| compound | symmetry | theory | density [g/cm³] | mean distance to the nearest neighbour [Å] | lattice constant a [Å] | lattice constant b [Å] | lattice constant c [Å] | β of the conventional cell [°] |
|---|---|---|---|---|---|---|---|---|
| In₂AlPSb₂ | C2/m, monoclinic | PBE | 5.499 | 2.669 | 6.147 | 5.877 | 17.77 | 92.41 |